Compound & Space group & Method & Bulk modulus [GPa] \\
\hline
rhombohedral BiNiO$_3$ (bismuth nickelate) & R3c & PET-OMAD-S (machine-learned potential) & 141 \\